First-principles data

Zn₂MgTe₃ (Cc), point defect Br_Te (site 3 of 3), 1 in 18
functional: r2SCAN
calculated widest gap near the Fermi level: 1.988 eV
calculated gap between filled and empty levels: 0.000 eV

Cu10Sn5Te13I2 (P1), far pair
functional: PBEsol
remark: doubtful: the average over energy may be far from the value at the Fermi level itself, and can even change the other way
density of states within about 0.4 eV of the Fermi level: 0.346 states/eV per atom

PbAgAsS₃ (P2₁/c), (001)-oriented surface, 7.3 Å film
functional: TASK
electron affinity: 2.9 eV

CrB₂ (R3̄m), (112̄0)-oriented surface, 5.8 Å film
functional: PBEsol+DMFT
largest lasting moment of a d shell in the paramagnet: 0.729 μB
largest instantaneous moment of a d shell: 2.037 μB
mass enhancement of the quasiparticles: 1.554

InSbSeTe₂ (R3̄m), atomically thin sheet, 1 layer
functional: r2SCAN+rVV10
remark: doubtful: it includes the strain energy of another functional's geometry
formation energy: -0.3 eV/atom

MoW₃Se₃Te₅ (P3m1), point defect Bi_W (next to 6 Se), 1 in 9
functional: HSE06
remark: doubtful: it includes the strain energy of another functional's geometry
substitution energy: 3.3 eV

CoCaTeO₅ (C2/c)
functional: PBEsol
remark: without LO-TO splitting
highest zone-center phonon: 626 cm-1

CuNiYLa (Amm2)
functional: HSE06
density of states within about 0.4 eV of the Fermi level: 0.670 states/eV per atom

Ru₂MoTi₃ (P4/mmm), (101)-oriented surface, 11.6 Å film
functional: r2SCAN
work function: 3.8 eV

NiSrF₄ (Cmc2₁), (010)-oriented surface, 7.2 Å film
functional: HISS
remark: not the ground state
largest spin moment on one atom: 1.810 μB

In2GaAsSb2 (I-4m2), (100) surface, 6.6 Å film
functional: r2SCAN
ionization potential: 4.8 eV

AlCuSe₂ (R3m), (112̄0)-oriented surface, 11.9 Å film
functional: PBEsol
surface energy: 0.3 J/m2

Pt₂Se₃ (C2/m)
functional: rev-vdW-DF2
density of states within about 0.4 eV of the Fermi level: 0.304 states/eV per atom

Bi₃Y₄ (I4̄3d), point defect V_Y⁰, 28-atom cell
functional: PBEsol
density of states within about 0.4 eV of the Fermi level: 0.847 states/eV per atom

AlNb₄C₂As (P6̄m2), (112̄0)-oriented surface, 6.4 Å film
functional: HSE12s
calculated band gap: 0.0 eV

NaTmS2O8 (P21/m), (010) surface, 6.9 Å film
functional: HSE06
calculated band gap: 4.7 eV

Co₆MgSbAs₃ (P6̄m2), point defect V_Co⁰ (4-fold site), 33-atom cell, from the pure elements
functional: r2SCAN
formation energy: -0.1 eV

In₇NP₆ (Cm), point defect S_P (site 3 of 3), 1 in 12
functional: r2SCAN
substitution energy: -0.5 eV

CuPtRhNb (I4̄m2), point defect Fe_Rh, 1 in 8
functional: r2SCAN+rVV10
density of states within about 0.4 eV of the Fermi level: 0.426 states/eV per atom
spin polarisation near the Fermi level: -6.84 %
net spin moment of the cell: 1.855 μB
largest spin moment on one atom: 2.593 μB

Au2CuSn4 (C2/m), (001) surface, 11.7 Å film
functional: HSE12
work function: 4.3 eV

Ag₇Ni (Fm3̄m), point defect Cu_Ag (next to 12 Ag), 1 in 28
functional: r2SCAN+rVV10
remark: doubtful
density of states within about 0.4 eV of the Fermi level: 0.338 states/eV per atom

HfTeSe₄ (P2/m), atomically thin sheet, 3 layers
functional: rVV10
remark: doubtful
hole mass (harmonic mean over directions): 0.314 m_e

ZrScP₂ (P4/mmm), (110)-oriented surface, 5.2 Å film
functional: HSE12s
calculated band gap: 0.0 eV

MnCo4 (I4/m), (110) surface, 7.7 Å film
functional: HSE06
remark: doubtful: it includes the strain energy of another functional's geometry
surface energy: 2.0 J/m2